Formula	Symmetry	System	Functional	Result
Ni₉Al₃C	P4/mmm	-	HISS	electronic density of states near the Fermi level (within about 0.4 eV) 0.315 states/eV per atom
Ti6TaSiC4	P-6m2	-	hybrid DFT (HSE06)	electronic density of states near the Fermi level (within about 0.4 eV) 0.368 states/eV per atom
Zr₃TaMn₈	Cm	copper substituting for manganese (site 3 of 4), sublattice concentration 1/24	DFT (PBEsol)	electronic density of states near the Fermi level (within about 0.4 eV) 1.259 states/eV per atom; spin polarization P close to the Fermi level 13.35 %; total magnetization of the cell 13.03 μ_B; maximum site-projected spin moment 1.206 μ_B
Ga₇AlN₅As₃	P3m1	indium substituting for gallium (next to 1 N), sublattice concentration 1/14	DFT (r2SCAN)	electronic density of states near the Fermi level (within about 0.4 eV) 0.080 states/eV per atom